First-principles data

According to r2SCAN+SOC, ordered Hf0.375Zr0.375Ti0.25N (Cm, no. 8) has an average DOS within approximately ±0.4 eV of the Fermi level of 0.360 states/eV per atom.
At the r2SCAN meta-GGA level, Ta-site Zr in Ti3TaC2N2 (R-3m, no. 166) (1/4 substitution) shows a cell parameter a of 3.068 angstrom, a c-axis length of 29.98 angstrom, an average distance from the dopant site to its 6 nearest neighbors of 2.253 angstrom and an atomic volume change ΔΩ/Ω0 of 1.066 %.
At the r2SCAN+SOC level, a (001)-oriented Hf4TaN4 surface (I4/m, no. 87) (6.8-Å-thick slab) shows a WF of 3.02 eV.
At the DFT-LDA level, S-site As (site 4 of 4) in Pb6SnS7 (Immm, no. 71) (1/14 substitution) shows a substitution energy E_sub of 1.35 eV.